With DFT-PBEsol, we obtain for the (10-17) surface of La2C (R-3m) a work function of 2.45 eV.
Calculations on the (011) surface of Zr2TiN (zirconium titanium nitride) (Immm, No. 71) with DFT-PBEsol yield a work function of 3.62 eV.
Calculations on the (011) surface of Nd3ZnO (neodymium zinc oxide) (Cmcm, No. 63) with r2SCAN+rVV10 yield a work function of 3.07 eV.
With r2SCAN+rVV10, we obtain for the (101) surface of NaSn3Se4 (sodium tin selenide) (I4/mmm, No. 139) a work function of 4.33 eV.
With DFT-r2SCAN, we obtain for the (221) surface of LiPd2Sn intermetallic (Fm-3m, No. 225) a work function of 3.90 eV.
Calculations on the (013) surface of NaCdBi intermetallic (Pnma, No. 62) with r2SCAN+rVV10 yield a work function of 3.91 eV.
With r2SCAN+rVV10, we obtain for the (10-10) surface of Sc3Ir2In3 (P-62m) a work function of 3.98 eV.
Calculations on the (001) surface of Zr6O (zirconium oxide) (P2221, No. 17) with DFT-r2SCAN yield a work function of 4.13 eV.